Pt(111) with adsorbed CH₃C(C)O
functional: rev-vdW-DF2
shortest bond from adsorbate C to surface Pt: 2.00 Å
longest C-C bond length within the adsorbate: 1.51 Å
C-H bond length within the adsorbate: 1.10 Å
C-O bond length within the adsorbate: 1.22 Å